Simulation summary

chalcopyrite cadmium silicon arsenide, cadmium-site niobium, 1 in 10 by r²SCAN => substitution energy 1.93 eV
AgZn2GaS4 (silver zinc gallium sulfide) (I-42m, #121) by r²SCAN+D4 => hole effective mass m_h* harmonically averaged over directions 0.587 m_0
Si6C5Ge (P-4m2, #115), neutral lithium interstitial defect, 48-atom cell by r²SCAN => DOS within ~0.4 eV of E_F 0.086 states/eV per atom
CsHgFCl2 (P21/m), O substituting for F, 1 in 6 by r²SCAN => calculated widest band gap in the vicinity of the Fermi level 1.500 eV, calculated ε(lowest unoccupied) − ε(highest occupied) 1.453 eV
MgCdZnS3 (magnesium cadmium zinc sulfide) (P6_3mc, #186), (10-10) face, 6.9 Å film by r²SCAN+SOC (remark: doubtful: it includes the strain energy of another functional's geometry) => surface energy γ 0.76 J/m^2
Sc2PdZn6 (C2/m), (110) surface, 9.5 Å film by PBEsol => electron work function 3.60 eV
CsCrTe2 (cesium chromium telluride) (R-3m, #166) by LDA => largest atomic spin magnetic moment 3.622 Bohr magnetons
(110)-oriented intermetallic TaPdZn2 surface (P4/mmm, #123), 4.1 Å film by MS-PBEl (remark: doubtful: it includes the strain energy of another functional's geometry) => surface energy γ 1.64 J/m^2
intermetallic Ag2Cu3Al8 (Cmmm, #65), neutral silver antisite on the copper site (14-fold site), 26-atom cell by LDA => DOS within ~0.4 eV of E_F 0.264 states/eV per atom
V4N3, (100) film, about 8 Å thick by HISS (remark: doubtful: this k-mesh is coarse for a metal) => electron work function 3.18 eV
ordered In0.25Al0.75N (Pm, #6) by r²SCAN => lattice parameter a 7.565 Å, b lattice parameter 3.196 Å, unit cell dimension c 7.654 Å
Ba4LaRu3O12 (barium lanthanum ruthenium oxide) (C2/m, #12), ruthenium-site manganese (site 1 of 2), 1 in 6 by r²SCAN+rVV10 => DOS within ~0.4 eV of E_F 0.238 states/eV per atom, spin polarisation in the vicinity of the Fermi level -61.66 %, total spin magnetic moment of the cell 12.99 Bohr magnetons, largest atomic spin magnetic moment 2.521 Bohr magnetons
Zr6ZnSb2 (zirconium zinc antimonide) (P-62m, #189), (10-10) face, 13.2 Å film by LDA => electron work function 4.00 eV
Hf2S3 (hafnium sulfide) (R-3, #148), neutral hydrogen interstitial defect, 30-atom cell by HSE06 => DOS within ~0.4 eV of E_F 0.254 states/eV per atom
Ba2FeNbO6 (barium iron niobate) (Fm-3m, #225) by PBEsol (remark: not the ground state) => largest atomic spin magnetic moment 3.908 Bohr magnetons
NaCuMnSe2 (sodium copper manganese selenide) (Cm, #8), neutral selenium antisite on the copper site, 30-atom cell by PBEsol => mean outward displacement of first-shell atoms from the defect site 0.095 Å, maximum host-atom displacement 0.497 Å
HgPbO3 (R-3) by HSE06 (remark: doubtful: it includes the strain energy of another functional's geometry) => heat of formation -0.50 eV per atom
(110)-oriented intermetallic La8PtAu2 surface (C2/m, #12), 15.0 Å film by PBEsol => calculated band gap 0.00 eV
intermetallic LaPt4Zn (Cmmm, #65), zinc-site mercury, 1 in 6 by HSE06 => DOS within ~0.4 eV of E_F 0.333 states/eV per atom
(0001)-oriented intermetallic Ag8Cu surface (P-31m, #162), 13.9 Å film by MEAM (force field) => surface energy γ 0.84 J/m^2
SrHfO3 (R-3c), neutral Sr vacancy, 30-atom cell by r²SCAN => total spin magnetic moment of the cell 2 Bohr magnetons
ordered GaSe0.5S0.5 (R3m, #160) by LDA (remark: doubtful: it includes the strain energy of another functional's geometry) => heat of formation -0.63 eV per atom
(110)-oriented ordered PbS0.5Se0.5 surface (I4_1/amd, #141), 10.6 Å film by r²SCAN => surface energy γ 0.49 J/m^2
AuAgIn (I4mm), neutral Ag-on-Au antisite, 27-atom cell, from the pure elements by PBEsol => formation energy 0.25 eV